DFT results

[DFT (r2SCAN)] ThPt (Pnma): density = 14.42 g/cm³, cohesive energy = 7.10 eV/atom, states at Fermi level = 0.809 per eV per atom
[HSE06 with spin-orbit coupling] LaAcCl6 (P-6): excess of the least direct gap over the band gap by HSE06 with spin-orbit coupling = 0.00 eV, narrowing of HSE06's band gap by spin-orbit coupling = 0.07 eV
[r2SCAN+rVV10] CaCl2 (Fm-3m): lowest optical vibration at Γ = 166 cm⁻¹, highest vibration at Γ, with the longitudinal shift = 285 cm⁻¹
[r2SCAN+D4] GaAlTe2 (P-6m2): density = 4.70 g/cm³, energy above competing phases = 9 meV/atom
[DFT (r2SCAN)] Rb3Fe2S4 (P21/m): net magnetic moment = 0.00 μB per atom
[DFT (r2SCAN)] ThCu2Ge2 (I4/mmm): volume = 17.5 Å³ per atom
[DFT-PBE] AgMnCrF6 (R3): computed band gap = 1.50 eV
[DFT-PBE] K4TlI5 (C2221): volume = 46.2 Å³ per atom
[DFT-PBE] Ti2B (I4/mcm): density = 4.64 g/cm³, energy above competing phases = 160 meV/atom, cohesive energy = 6.01 eV/atom, states at Fermi level = 1.04 per eV per atom
[r2SCAN+U] ZnCo3O4 (Pm): formation energy = -1.35 eV per atom
[DFT (r2SCAN)] Ca3Co4Ge4 (I-43m): volume = 17.2 Å³ per atom
[DFT-PBE] PdZrF6 (R-3): volume = 18.0 Å³ per atom
[DFT (r2SCAN)] K7Cu2F11 (I4/mmm): formation energy = -2.64 eV per atom
[DFT (r2SCAN)] K8GdBi (P4/nmm): volume = 65.9 Å³ per atom
[r2SCAN+rVV10] Ta5WTe2 (Pmma): volume = 20.3 Å³ per atom
[DFT (r2SCAN)] LaCr12B6 (C2/m): density = 6.69 g/cm³, energy above competing phases = 236 meV/atom, cohesive energy = 4.40 eV/atom, states at Fermi level = 0.61 per eV per atom